When Ti dissolved interstitially in a-SiCN:H with 21% H (defect charge +3, E$_{F}$ at mid-gap, mean over cells (lowest-energy site in each)) is calculated with HSE06 on r²SCAN geometries (remark: not checked against measurements; the glass is a bond-switching model; the guest binds to a flaw of the glass in some cells; the glass settled further in some cells), the solution energy relative to a free Ti atom is -3.04 eV.

We ran HSE06 on a defect pair of Cu at the Zn position and N at the O position in zinc oxide (ZnO) (charge -1, spin 1/2, about C3v symmetry, nucleus: N with 1 Cu at 1.87 Å and 3 Zn at 1.92 Å, part of the defect, 1.87 Å from the atom with the most spin) and found that its smallest-magnitude principal value of the ¹⁴N hyperfine tensor is 11.2 MHz, its ¹⁴N principal hyperfine coupling constant (middle by magnitude) is 11.2 MHz, its largest-magnitude principal value of the ¹⁴N hyperfine tensor is 37.8 MHz and its part of the ¹⁴N hyperfine constant a$_{iso}$ due to core-electron spin polarization is -8.52 MHz.

When an unsupported 0.75-nm-thick nanosheet with (101) faces, made of copper dialuminide (CuAl$_{2}$) in #140 (atomic layers: 12, termination: Al on Cu (both surfaces), as-cut outer layer spacing: 0.34 Å, adsorbate: Cl (ordered, top surface), coverage: 4.3 atoms/nm²) is calculated with r²SCAN (remark: not checked against measurements), the E$_{ads}$ per Cl atom (vs. ½ Cl$_{2}$, negative = exothermic, ZPE excluded) is -2.49 eV.

When an O atom (neighbours In at 2.18 Å (which has 6 O), In at 2.18 Å (5 O), In at 2.19 Å (6 O), In at 2.30 Å (6 O)) in amorphous oxide of In and Zn in the atomic ratio 2:1 (quenched, defect-free, sample ID 1, 1 eV broadening applied, energy calibrant: measured ZnO peak) is calculated with LAK with a full core hole on r²SCAN geometries (remark: such values missed their lab check; a learned potential made the glass), the leading-edge position of the O K-edge XAS at σ$_{abs}$ = 0.25 Mb is 531.83 eV, the absorption-weighted mean photon energy ⟨E⟩ at the O K edge from 528 to 548 eV is 537.97 eV, the location of the 1st of 2 maxima in the O K-edge absorption cross-section is 533.7 eV and the position of the 2nd of 2 oxygen K-edge absorption peaks is 538.2 eV.